| crystal | symmetry | system | functional | result |
|---|---|---|---|---|
| monoclinic ZnP3Cl2 | P2 | - | DFT-r2SCAN | energy of formation -0.7 eV/atom |
| tetragonal AcAsS | P4mm | - | DFT-r2SCAN | volume 27 Å³/atom |
| Ag4Au2In3Ga3O12 | C2/m | - | the study of doping limits (r2SCAN, against HSE06's band edges) | p-type doping limit above the valence-band top -0.88 eV; n-type doping limit below the conduction-band bottom 0.31 eV |
| hexagonal TlNb8P4Se8 | P-6m2 | - | r2SCAN+rVV10 | mean surface energy of the equilibrium shape 0.43 J/m²; share of the equilibrium shape on its main form of face 73 %; flatness of the equilibrium shape 6.07; elongation of the equilibrium shape 1; sphericity of the equilibrium shape 0.58; formation energy of a 5 nm particle -0.889 eV per atom |
| orthorhombic CoNi2B(111) | Pnma | - | DFT-r2SCAN | surface energy 2.5 J/m2 |
| trigonal Ga2HfTeSe3 | P3m1 | - | DFT-HSE06 | calculated least direct gap 1.44 eV; calculated band gap with spin-orbit coupling 0.31 eV |
| Lu2MgS4 thiospinel | - | - | DFT-HSE06 | calculated least direct gap 2.88 eV |
| hexagonal tantalum diboride | - | dilute limit of Cu doping | DFT-r2SCAN | heat of solution of Cu 0.50 eV; heat of solution of Cu at saturation 0.50 eV; change of volume by one atom of Cu 7.6 Å³; excess of the heat at saturation over that from the element 0.00 eV |